[HSE06] polar orthorhombic (Pca21) Hf0.5Zr0.5O2 with Ca on 3.12% of the cation sites and W on 3.12% of the cation sites, stress-free, one quasi-random Hf15Zr15CaWO64 cell, single domain, axis 1 the long one and 3 along the polarization as counted from fluorite (remark: not checked against measurements): elastic constant C11 = 310 GPa, elastic constant C22 = 393 GPa, elastic constant C33 = 384 GPa, elastic constant C23 = 124 GPa, elastic constant C13 = 84 GPa, elastic constant C12 = 118 GPa
[LDA] Ca/Sn co-substituted wurtzite GaN with cation-site fractions of 4.17% Ca and 4.17% Sn, no applied stress, one SQS realization with cell contents Ga44Ca2Sn2N48, uniformly poled (one domain) (remark: not checked against measurements): elastic constant C11 = 337 GPa, elastic constant C12 = 134 GPa, elastic constant C13 = 104 GPa, elastic constant C33 = 364 GPa, elastic constant C44 = 87 GPa
[r2SCAN+rVV10] polar orthorhombic (Pca21) ZrO2 with Sc on 12.5% of the cation sites and W on 6.25% of the cation sites, stress-free, one quasi-random Zr26Sc4W2O64 cell, single domain, axis 1 the long one and 3 along the polarization as counted from fluorite (remark: not checked against measurements): elastic constant C11 = 322 GPa, elastic constant C22 = 358 GPa, elastic constant C33 = 360 GPa, elastic constant C23 = 114 GPa, elastic constant C13 = 88 GPa, elastic constant C12 = 117 GPa
[LDA] cation-codoped polar orthorhombic ZrO2 containing Ge (3.12% of cation sites) and Ce (3.12% of cation sites), zero stress, single Zr30GeCeO64 SQS, single domain, axis 1 ∥ long axis, axis 3 ∥ P (fluorite reference) (remark: not checked against measurements): elastic constant C11 = 374 GPa, elastic constant C22 = 385 GPa, elastic constant C33 = 373 GPa, elastic constant C23 = 135 GPa, elastic constant C13 = 125 GPa, elastic constant C12 = 155 GPa
[r²SCAN] cation-codoped polar orthorhombic HfO2 containing Y (12.5% of cation sites) and Mo (6.25% of cation sites), zero stress, single Hf26Y4Mo2O64 SQS, single domain, axis 1 ∥ long axis, axis 3 ∥ P (fluorite reference) (remark: not checked against measurements): elastic constant C11 = 291 GPa, elastic constant C22 = 363 GPa, elastic constant C33 = 367 GPa, elastic constant C23 = 118 GPa, elastic constant C13 = 84 GPa, elastic constant C12 = 111 GPa
[r2SCAN+rVV10] cation-codoped polar orthorhombic ZrO2 containing Ba (6.25% of cation sites) and Nb (12.5% of cation sites), zero stress, single Zr26Nb4Ba2O64 SQS, single domain, axis 1 ∥ long axis, axis 3 ∥ P (fluorite reference) (remark: not checked against measurements): elastic constant C11 = 301 GPa, elastic constant C22 = 323 GPa, elastic constant C33 = 317 GPa, elastic constant C23 = 111 GPa, elastic constant C13 = 90 GPa, elastic constant C12 = 116 GPa
[PBEsol] Na/B co-substituted wurtzite ZnO with cation-site fractions of 16.7% Na and 16.7% B, no applied stress, one SQS realization with cell contents Zn32Na8B8O48, uniformly poled (one domain) (remark: not checked against measurements): elastic constant C11 = 135 GPa, elastic constant C12 = 73 GPa, elastic constant C13 = 61 GPa, elastic constant C33 = 133 GPa, elastic constant C44 = 30 GPa
[HSE06] polar Pca2₁ phase of Hf0.5Zr0.5O2 with 3.12 cat.% Y and F on 1.56% of anion sites, zero stress, single Zr16Hf15YO63F SQS, single domain, axis 1 ∥ long axis, axis 3 ∥ P (fluorite reference) (remark: not checked against measurements): elastic constant C11 = 361 GPa, elastic constant C22 = 408 GPa, elastic constant C33 = 400 GPa, elastic constant C23 = 132 GPa, elastic constant C13 = 103 GPa, elastic constant C12 = 138 GPa
[PBEsol] Pca21-phase ZrO2 with strontium on 3.12% of its cation sites, 1.56% of its O sites vacant to compensate and a further 1.56% vacant without compensation, zero stress, single Zr31SrO62 SQS, single domain, axis 1 ∥ long axis, axis 3 ∥ P (fluorite reference) (remark: not checked against measurements): elastic constant C11 = 343 GPa, elastic constant C22 = 345 GPa, elastic constant C33 = 340 GPa, elastic constant C23 = 117 GPa, elastic constant C13 = 111 GPa, elastic constant C12 = 139 GPa
[PBEsol] polar o-Hf0.5Zr0.5O2 with 12.5% of the cations replaced by Ti, (111) layer strained biaxially by +2%, random alloy modelled by a single Hf14Zr14Ti4O64 SQS, no domain walls, long axis as 1 and polarization direction as 3, fluorite taken as the nonpolar reference (remark: not checked against measurements): elastic constant C11 = 135 GPa, elastic constant C22 = 307 GPa, elastic constant C33 = 323 GPa, elastic constant C23 = 75 GPa, elastic constant C13 = 5 GPa, elastic constant C12 = 19 GPa
[LDA] polar orthorhombic (Pca21) Hf0.25Zr0.75O2 with Mg on 6.25% of the cation sites and compensating vacancies on 3.12% of the O sites, zero stress, single Zr23Hf7Mg2O62 SQS, single domain, axis 1 ∥ long axis, axis 3 ∥ P (fluorite reference) (remark: not checked against measurements): elastic constant C11 = 353 GPa, elastic constant C22 = 386 GPa, elastic constant C33 = 389 GPa, elastic constant C23 = 137 GPa, elastic constant C13 = 118 GPa, elastic constant C12 = 152 GPa
[LDA] cation-codoped polar orthorhombic Hf0.5Zr0.5O2 containing Si (6.25% of cation sites) and Ce (6.25% of cation sites), zero stress, single Hf14Zr14Si2Ce2O64 SQS, single domain, axis 1 ∥ long axis, axis 3 ∥ P (fluorite reference) (remark: not checked against measurements): elastic constant C11 = 332 GPa, elastic constant C22 = 348 GPa, elastic constant C33 = 348 GPa, elastic constant C23 = 121 GPa, elastic constant C13 = 123 GPa, elastic constant C12 = 134 GPa
[r2SCAN+rVV10] P-doped wurtzite GaN (2.08% anion substitution), Ga48PN47 supercell, cell relaxed to zero stress, no domain walls (remark: not checked against measurements): elastic constant C11 = 357 GPa, elastic constant C12 = 134 GPa, elastic constant C13 = 96 GPa, elastic constant C33 = 396 GPa, elastic constant C44 = 95 GPa
[HSE06] Li/Zr co-substituted wurtzite GaN with cation-site fractions of 8.33% Li and 16.7% Zr, no applied stress, one SQS realization with cell contents Ga36Zr8Li4N48, uniformly poled (one domain) (remark: not checked against measurements): elastic constant C11 = 284 GPa, elastic constant C12 = 123 GPa, elastic constant C13 = 103 GPa, elastic constant C33 = 247 GPa, elastic constant C44 = 79 GPa
[HSE06] Li/Ga co-substituted wurtzite ZnO with cation-site fractions of 16.7% Li and 16.7% Ga, no applied stress, one SQS realization with cell contents Zn32Li8Ga8O48, uniformly poled (one domain) (remark: not checked against measurements): elastic constant C11 = 180 GPa, elastic constant C12 = 91 GPa, elastic constant C13 = 78 GPa, elastic constant C33 = 175 GPa, elastic constant C44 = 43 GPa
[r²SCAN] polar orthorhombic (Pca21) HfO2 with S on 6.25% of the anion sites, stress-free, Hf32O60S4 cell, single domain, axis 1 the long one and 3 along the polarization as counted from fluorite (remark: not checked against measurements): elastic constant C11 = 364 GPa, elastic constant C22 = 352 GPa, elastic constant C33 = 346 GPa, elastic constant C23 = 127 GPa, elastic constant C13 = 105 GPa, elastic constant C12 = 161 GPa
[r²SCAN] cation-codoped polar orthorhombic HfO2 containing Mg (3.12% of cation sites) and Mo (3.12% of cation sites), zero stress, single Hf30MgMoO64 SQS, single domain, axis 1 ∥ long axis, axis 3 ∥ P (fluorite reference) (remark: not checked against measurements): elastic constant C11 = 336 GPa, elastic constant C22 = 396 GPa, elastic constant C33 = 393 GPa, elastic constant C23 = 124 GPa, elastic constant C13 = 92 GPa, elastic constant C12 = 124 GPa
[PBEsol] polar orthorhombic (Pca21) ZrO2 with Y on 12.5% of the cation sites and compensating vacancies on 3.12% of the O sites, (001) film at -2% biaxial strain, one quasi-random Zr28Y4O62 cell, single domain, axis 1 the long one and 3 along the polarization as counted from fluorite (remark: not checked against measurements; a more distorted form of the stress-free polar phase is lower; linear only in small strains): elastic constant C11 = 308 GPa, elastic constant C22 = 369 GPa, elastic constant C33 = 398 GPa, elastic constant C23 = 157 GPa, elastic constant C13 = 117 GPa, elastic constant C12 = 195 GPa
[r2SCAN+rVV10] cation-codoped polar orthorhombic ZrO2 containing Si (3.12% of cation sites) and Sn (3.12% of cation sites), zero stress, single Zr30SiSnO64 SQS, single domain, axis 1 ∥ long axis, axis 3 ∥ P (fluorite reference) (remark: not checked against measurements): elastic constant C11 = 304 GPa, elastic constant C22 = 361 GPa, elastic constant C33 = 366 GPa, elastic constant C23 = 118 GPa, elastic constant C13 = 85 GPa, elastic constant C12 = 111 GPa
[r2SCAN+rVV10] cation-codoped polar orthorhombic HfO2 containing Ca (3.12% of cation sites) and Ta (6.25% of cation sites), zero stress, single Hf29Ta2CaO64 SQS, single domain, axis 1 ∥ long axis, axis 3 ∥ P (fluorite reference) (remark: not checked against measurements): elastic constant C11 = 399 GPa, elastic constant C22 = 409 GPa, elastic constant C33 = 396 GPa, elastic constant C23 = 132 GPa, elastic constant C13 = 117 GPa, elastic constant C12 = 154 GPa
[r2SCAN+rVV10] P-doped wurtzite GaN (8.33% anion substitution), Ga48P4N44 supercell, cell relaxed to zero stress, no domain walls (remark: not checked against measurements): elastic constant C11 = 333 GPa, elastic constant C12 = 125 GPa, elastic constant C13 = 90 GPa, elastic constant C33 = 375 GPa, elastic constant C44 = 89 GPa
[r2SCAN+rVV10] Zn/Sn co-substituted wurtzite GaN with cation-site fractions of 25% Zn and 25% Sn, no applied stress, one SQS realization with cell contents Ga24Zn12Sn12N48, uniformly poled (one domain) (remark: not checked against measurements; the gap is narrow, which makes responses unsure): elastic constant C11 = 292 GPa, elastic constant C12 = 123 GPa, elastic constant C13 = 96 GPa, elastic constant C33 = 320 GPa, elastic constant C44 = 74 GPa
[HSE06] polar orthorhombic (Pca21) Hf0.5Zr0.5O2 with Li on 6.25% of the cation sites and compensating vacancies on 4.69% of the O sites, stress-free, one quasi-random Hf15Zr15Li2O61 cell, single domain, axis 1 the long one and 3 along the polarization as counted from fluorite (remark: not checked against measurements; the polar phase is strongly distorted): elastic constant C11 = 278 GPa, elastic constant C22 = 379 GPa, elastic constant C33 = 390 GPa, elastic constant C23 = 125 GPa, elastic constant C13 = 86 GPa, elastic constant C12 = 117 GPa
[HSE06] polar orthorhombic (Pca21) HfO2 with N on 3.12% of the anion sites and H on 3.12% of the anion sites, stress-free, Hf32O60N2H2 cell, single domain, axis 1 the long one and 3 along the polarization as counted from fluorite (remark: not checked against measurements): elastic constant C11 = 385 GPa, elastic constant C22 = 417 GPa, elastic constant C33 = 420 GPa, elastic constant C23 = 135 GPa, elastic constant C13 = 110 GPa, elastic constant C12 = 144 GPa